DFT results

1. CsLiZnTe2 in I-4m2: r2SCAN+rVV10 volume 31 Å3/atom
2. aluminum tantalate (AlTaO4) in C2/m, no. 12: G0W0 with the Bethe-Salpeter equation (from r2SCAN) lowest G₀W₀-BSE excitation energy at Q = 0 5.71 eV, computed exciton binding energy included in the optical gap 1.35 eV
3. MnPt4 in Cmmm, (010) surface: r²SCAN work function 5.4 eV
4. Cu2Al6O5(BO3)4 in Cm, no. 8: r²SCAN ρ 3.16 g/cm^3, energy relative to competing phases 15 meV per atom, cohesive energy 6.24 eV/atom
5. Na2SnSe3 in P2_1/c, no. 14: r2SCAN+rVV10 shear modulus G 9 GPa, modulus of elasticity in tension 23 GPa
6. Li2SO4·H2O in P21, (10-1) surface: r²SCAN surface energy 0.3 J/m2
7. tetragonal Nb5Ge3(411): r²SCAN surface energy 2.1 J/m2
8. CoTi2S4 in C2/m, no. 12: r²SCAN net magnetization 0.0 μ_B/atom
9. ordered MgTe0.2S0.8 in I4/mmm, no. 139: r²SCAN bulk modulus B0 68 GPa
10. MnGa2 in P-1, (001) surface: r²SCAN work function 4.2 eV
11. Rh2CuZn3 in Cmmm, (110) surface: r²SCAN surface energy 1.8 J/m2
12. Mn13Fe3 in Amm2, no. 38: r²SCAN bulk modulus B0 89 GPa
13. SrAl2As2O7 in R32, (0001) surface: r²SCAN surface energy 0.8 J/m2
14. zincblende magnesium selenide: the relaxation of a second structure type (r2SCAN) ΔEg (DFT, original phase → rock salt) -0.86 eV, volume change on transformation to the rock-salt structure -22.1 %
15. Ag2GaBS4 in I-4, no. 82: r²SCAN E_f -0.5 eV/atom
16. Ni3Cu in I4/mmm, no. 139: r²SCAN max. atomic moment 0.76 μ_B, Js 0.53 T, magnitude of the spin polarization at the Fermi level 63 %, ferromagnetic stabilization energy relative to the lowest competing magnetic order 56 meV per magnetic atom
17. ZrTi2Ni(130) in Cmcm, no. 63, spin-restricted: r²SCAN surface energy 2.2 J/m2
18. NaMgBO3 in C2/c, no. 15: r²SCAN net magnetization 0.0 μ_B/atom
19. sodium dimolybdate (Na2Mo2O7) in Cmce, no. 64: r²SCAN ρ 3.71 g/cm^3, energy relative to competing phases -18 meV per atom, cohesive energy 5.23 eV/atom [expt.: density = 3.53 g/cm³ (orthorhombic)]
20. Ti3NbAl2 in P-3m1, no. 164: GGA-PBEsol E_f -0.3 eV/atom
21. BiInO4(111) in P2/c, no. 13: r2SCAN+rVV10 surface energy 1.2 J/m2
22. RbInTe2 in R-3m, no. 166: r2SCAN+rVV10 volume 35 Å3/atom
23. barium manganate(V) (Ba3Mn2O8) in R-3m, no. 166: r²SCAN ρ 5.34 g/cm^3, energy relative to competing phases -62 meV per atom, cohesive energy 5.28 eV/atom [expt.: density = 5.25 g/cm³]
24. Gd5Y3O12 in I2_12_12_1, no. 24: HSE computed Eg (direct) 5.33 eV, computed electronic band gap Eg with SOC included 5.28 eV
25. LaAg2Si2 in I4/mmm, no. 139: r²SCAN net magnetization 0.0 μ_B/atom
26. α-ferrous sulfate: the RPA on the spins' coupling (on r2SCAN+U's orbitals) (remark: too small to rank the orders) E_AFM − EFM (RPA) -4 meV per magnetic atom
27. CsTa(PO4)2 in P-3m1: G0W0@r2SCAN (with r2SCAN's spin-orbit coupling added) computed lowest direct G₀W₀ quasiparticle gap including SOC 6.27 eV, computed G₀W₀+SOC gap difference Eg(direct) − Eg(fundamental) 0.04 eV
28. DyNiAl2 in Cmcm: r²SCAN (remark: 4f moments left out) net magnetization 0.0 μ_B/atom
29. K2P2S6 in Immm, (121) surface: r2SCAN+rVV10 surface energy 0.2 J/m2
30. Cu4MnS4 in I-42m, no. 121: r²SCAN bulk modulus B0 82 GPa
31. Rb3Ag3Bi2 in R-3m: r2SCAN+rVV10 computed Eg 1.3 eV
32. HgCr2S4 in Fd-3m, (311) surface: r²SCAN (remark: may be polar) surface energy 0.8 J/m2